Within r²SCAN+rVV10, a neutral Co interstitial in HfCoAl2 [P4/mmm] (32-atom cell, from the pure elements) (remark: doubtful: it includes the strain energy of another functional's geometry) is found to have a defect formation energy of 2.61 eV. A neutral vacant iron site in Al2Co3Fe [P4/mmm, no. 123] (24-atom host supercell, chemical potentials taken from the elemental phases) was studied in vdW-DF2 (remark: doubtful: it includes the strain energy of another functional's geometry), where its defect formation energy equals 1.13 eV. A neutral calcium-on-silver antisite (site 2 of 5) in Al3Ag7Ca2 [P2/m, no. 10] (24-atom host supercell, chemical potentials taken from the elemental phases) was studied in r²SCAN, where its defect formation energy equals 0.46 eV. A neutral selenium-on-lead antisite in Pb3La5Se [P63/mcm, no. 193] (36-atom host supercell, chemical potentials taken from the elemental phases) was studied in PET-OMAD-S (machine-learned potential), where its defect formation energy equals -1.89 eV.